Computed values

orthorhombic B₆Cr₃Ni (Amm2) by r2SCAN -> g(EF) 0.40 per eV per atom
AgSc6S4 (Cmcm) by HSE06 -> calculated energy band gap 0.00 eV
orthorhombic BaNaPb₄Pt₂ (Amm2) by r2SCAN -> perceptual lightness L* 76, CIELAB a* (+ red, − green) -2, CIE b* 2, C* (CIELAB color) 2
tetragonal GeNi₁₂Sb₃ (P4/mmm) by r2SCAN -> bandwidth of hyperbolic dispersion 0.00 eV, interband ε2 averaged over 800–2500 nm 39
CaMnPH (P4/nmm) by r2SCAN -> shortest Ca–H distance 2.30 angstrom, shortest Mn–P distance 2.42 angstrom
orthorhombic titanium(III) orthophosphate (Pnma) by HSE06 -> calculated energy band gap 3.05 eV
hexagonal AlSiSr (P6̄m2) by r2SCAN -> bulk resistivity times mean free path along the axis where the product is largest 35.3 ×10⁻¹⁶ Ω m²
tetragonal Al₃CuLa (I4mm) by r2SCAN -> interband contribution to ε2 at 0.5 eV 48, interband contribution to ε2 at 0.75 eV 42, interband contribution to ε2 at 1 eV 33, interband contribution to ε2 at 1.25 eV 33, interband contribution to ε2 at 1.5 eV 27, interband contribution to ε2 at 2 eV 25
double perovskite FeMn₂O₆Re by r2SCAN+U -> bandgap pressure coefficient αP -6.4 meV/GPa, calculated dE_g/d ln V 0.95 eV, calculated hydrostatic deformation potential of the lowest direct gap (dE/d ln V) 0.51 eV, logarithmic volume derivative of the magnetic moment 0.03, modulus of hydrostatic compression 148 GPa
tetragonal Cu₂Pd₅Th (I4/mmm) by r2SCAN -> bandwidth of hyperbolic dispersion 0.00 eV, interband ε2 averaged over 800–2500 nm 36
Sr4Pt3Zn (Pmm2) by r2SCAN -> interband contribution to ε2 at 3 eV 7.6, interband contribution to ε2 at 5 eV 4.5
orthorhombic I₂Rb₅Te₂ (Cmce) by r2SCAN+rVV10 -> volume 45.0 Å3/atom
monoclinic CrF₈In₂ (C2/m) by r2SCAN+U (remark: elastically unstable) -> second-order elastic constant C44 -4.9 GPa, second-order elastic constant C55 57.6 GPa, second-order elastic constant C66 19.1 GPa, second-order elastic constant C15 -34.7 GPa, second-order elastic constant C25 10.9 GPa, second-order elastic constant C35 -2.4 GPa
trigonal Br₆CaNaPu (P3̄1c) by r2SCAN+rVV10 -> Pu magnetic moment 4.80 μB
Y2InGe2 (Cmmm) by r2SCAN -> interband contribution to ε2 at 3 eV 16, interband contribution to ε2 at 5 eV 7.5
Bi6CoO8(SO4)2 (C2) by r2SCAN+U -> shortest S–O distance 1.46 angstrom, shortest Co–O distance 1.92 angstrom, shortest Bi–O distance 2.12 angstrom
trigonal CdMg₄Te₅ (P3m1) by r2SCAN+rVV10 -> average atomic basin volume of magnesium from Bader analysis 7.6 Å^3, average atomic basin volume of cadmium from Bader analysis 24.2 Å^3, average atomic basin volume of tellurium from Bader analysis 56.3 Å^3
rhombohedral Cs₂O₁₂Te₃Zr (R3̄m) by r2SCAN shifted to the HSE06 gap -> energy at which direct absorption first reaches 1 per micrometre 4.22 eV, calculated onset energy in excess of the band gap Eg 0.72 eV, energy at which direct absorption first reaches 10 per micrometre 4.64 eV, direct absorption coefficient at 589 nm 0.00 per μm, photovoltaic efficiency limit of a 0.5 μm film from direct optical transitions 0.0 %
monoclinic Al₆Ga₂Mg (C2/m) by r2SCAN -> volume 16.7 Å3/atom
rhombohedral Co₆Nb₄Ta₃ (R3̄m) by r2SCAN -> volume 14.3 Å3/atom
NpGe2F8 (C2/m) by r2SCAN+rVV10 -> electron effective mass mn* (density of states) 13 m_e, 300 K effective density of conduction-band states NC 1.2e+21 per cm³, CB1–CB2 separation within the CBM spin channel 0.19 eV, energy separation to the opposite-spin conduction band minimum 0.71 eV, hole effective mass mp* 25 m_e, valence-band density-of-states effective mass 13 m_e
Li4PaNp3S8 (R-3m) by r2SCAN -> shortest Li–S distance 2.73 angstrom, shortest Pa–S distance 2.76 angstrom, shortest Np–S distance 2.79 angstrom
monoclinic H₇K₂Ta (C2/c) by r2SCAN shifted to the HSE06 gap -> n (λ = 589 nm, E nearly ⊥ bc) 1.91, b-axis refractive index at 589 nm 1.92, 589 nm refractive index for polarization 4° off the c-axis 2.19
trigonal BaMoO₆Pd (P312) by r2SCAN -> number of electrons in occupied 2p states per O atom 4.9, VBM-referenced center of mass of the occupied O 2p partial DOS -2.83 eV